First-principles data

formula & space group & method & calculated electronic band gap [eV] \\
\hline
NiAg$_2$Si & #139 & HSE06 & 0.00 \\
KAgC2 & P4/mmm & HSE06 & 3.35 \\